Calculated properties

[r2SCAN+rVV10] ordered Mg0.5Hg0.5SnAs2 (114) (I-4, #82) (remark: perhaps lowered by a distortion): surface energy per unit area = 0.72 J m⁻²
[r2SCAN] ZrPd6Zn (101) (P4/mmm, #123): surface energy per unit area = 1.79 J m⁻²
[r2SCAN] ordered MgSe0.5S0.5 (113) (P-4m2, #115): surface energy per unit area = 0.76 J m⁻²
[r2SCAN] ZrCuSiAs-type LaZnAsO (102) (P4/nmm, #129): surface energy per unit area = 0.67 J m⁻²
[r2SCAN+rVV10] N2O (Pnma), (010) surface: surface energy per unit area = 0.11 J m⁻²
[r2SCAN] Pd5AlSb (Pnma), (001) surface: surface energy per unit area = 1.11 J m⁻²
[r2SCAN] CaSi6N8 (130) (Imm2, #44) (remark: perhaps lowered by a distortion): surface energy per unit area = 2.15 J m⁻²
[r2SCAN] BaCd4Ge2 (301) (P42/mnm, #136): surface energy per unit area = 0.57 J m⁻²
[r2SCAN] TaZn2 (21-30) (P63/mmc, #194): surface energy per unit area = 2.22 J m⁻²
[r2SCAN] LaNi3Ge2 (10-13) (P63/mmc, #194), NSP calculation: surface energy per unit area = 1.49 J m⁻²
[r2SCAN] CaPtCd (112) (Pnma, #62): surface energy per unit area = 0.90 J m⁻²
[r2SCAN] FeSi-type RuGe (111) (remark: may be polar): surface energy per unit area = 1.95 J m⁻²
[r2SCAN] MAX-phase Hf2GeC (0001): surface energy per unit area = 2.48 J m⁻²
[r2SCAN] ordered Mg0.5Zn0.5Te0.5Se0.5 (10-10) (P3m1, #156): surface energy per unit area = 0.38 J m⁻²
[r2SCAN] Bi2O3 (P-421c), (101) surface: surface energy per unit area = 0.37 J m⁻²
[r2SCAN] Zr3NbCo8 (01-18) (R3m, #160): surface energy per unit area = 2.47 J m⁻²
[r2SCAN] PrNi2Sn2 (105) (I4/mmm, #139), NSP calculation: surface energy per unit area = 0.92 J m⁻²
[r2SCAN] IrPdB (113) (Fdd2, #43): surface energy per unit area = 2.14 J m⁻²
[r2SCAN] Ba3CdO4 (01-15) (R-3c, #167) (remark: perhaps lowered by a distortion): surface energy per unit area = 0.56 J m⁻²
[r2SCAN+rVV10] Mg2ZnS3 (13-3) (Cc, #9): surface energy per unit area = 0.74 J m⁻²
[r2SCAN+rVV10] In4S (130) (I4/m, #87) (remark: perhaps lowered by a distortion): surface energy per unit area = 0.39 J m⁻²
[r2SCAN] Ti4AlC2 (Cmcm), (023) surface: surface energy per unit area = 2.17 J m⁻²
[r2SCAN] TaMo3 (110) (Immm, #71): surface energy per unit area = 3.24 J m⁻²
[r2SCAN+rVV10] BiIn2S4 (110) (Imma, #74): surface energy per unit area = 0.35 J m⁻²